First-principles data

| Crystal | Space group | Method | r2SCAN frequency of the lowest optical mode at Γ (negative values denote imaginary frequencies) [cm^-1] | r2SCAN wavenumber of the highest optical mode at Γ excluding the non-analytical term [cm^-1] | Lowest r2SCAN vibrational frequency among modes that double the unit cell (negative for an imaginary mode) [cm^-1] | r2SCAN imaginary soft-mode frequency (most negative value, 0 if none) [cm^-1] | Highest phonon frequency calculated with r2SCAN [cm^-1] | Mean vibrational frequency from the r²SCAN functional [cm^-1] |
|---|---|---|---|---|---|---|---|---|
| Ta₂W₂As | No. 99 | r2SCAN, harmonic | 48 | 240 | 25 | 0 | 274 | 163 |